Within derived from HSE06, and from the study of self-trapping (r²SCAN, with the carrier's self-interaction removed), with any spin-orbit correction, Ti3GeO8 in No. 65 is found to have a calculated separation of the self-trapped hole level from the CBM (any SOC correction included in the gap) of 2.49 eV.

CuCdAsO4 in No. 63 was studied in derived from HSE06, and from the study of self-trapping (r²SCAN, with the carrier's self-interaction removed), with any spin-orbit correction, where its calculated separation of the self-trapped hole level from the CBM (any SOC correction included in the gap) equals 0.64 eV.

CF4 in C2/c was studied in derived from HSE06, and from the study of self-trapping (r²SCAN+rVV10, with the carrier's self-interaction removed), with any spin-orbit correction, where its calculated separation of the self-trapped hole level from the CBM (any SOC correction included in the gap) equals 8.16 eV.

Zn2SiS4 in I-42m was studied in derived from HSE06, and from the study of self-trapping (r²SCAN, with the carrier's self-interaction removed), with any spin-orbit correction, where its calculated separation of the self-trapped hole level from the CBM (any SOC correction included in the gap) equals 3.34 eV.

Within derived from HSE06, and from the study of self-trapping (r²SCAN, with the carrier's self-interaction removed), with any spin-orbit correction, scandium aluminum oxide (Sc3Al5O12) in No. 230 is found to have a calculated separation of the self-trapped hole level from the CBM (any SOC correction included in the gap) of 3.38 eV.

potassium sodium telluride (KNaTe) in No. 62 was studied in derived from HSE06, and from the study of self-trapping (r²SCAN, with the carrier's self-interaction removed), with any spin-orbit correction, where its calculated separation of the self-trapped hole level from the CBM (any SOC correction included in the gap) equals 1.85 eV.

NaInSi2O6 in No. 15 was studied in derived from HSE06, and from the study of self-trapping (r²SCAN, with the carrier's self-interaction removed), with any spin-orbit correction, where its calculated separation of the self-trapped hole level from the CBM (any SOC correction included in the gap) equals 3.19 eV.

Within derived from HSE06, and from the study of self-trapping (r²SCAN, with the carrier's self-interaction removed), with any spin-orbit correction, Ba2CaO3 in P-3m1 is found to have a calculated separation of the self-trapped hole level from the CBM (any SOC correction included in the gap) of 2.32 eV.